DFT results

Compound  System  Method  Remark  Initial-state chemical shift of the O 1s binding energy from its mean in the defect-free film [eV]  ΔE_B(O 1s, initial state) with respect to the same site in the defect-free cell [eV]
non-crystalline InGaZnO4  O atom (bonded to 2 Ga and 1 Zn; 3.42 Å from the defect) at an O vacancy (charge +2; the missing O was bonded to 1 Ga and 2 Zn; nearest metals Zn at 1.9 Å, Ga at 2.1 Å, Zn at 2.6 Å, Zn at 2.8 Å and Zn at 3.3 Å)  DFT (r2SCAN)  not checked against measurements; a learned potential made the glass; without the cell's charged background, about 0.2 eV higher per unit of positive charge; with the core hole its sign may differ  0.27  0.17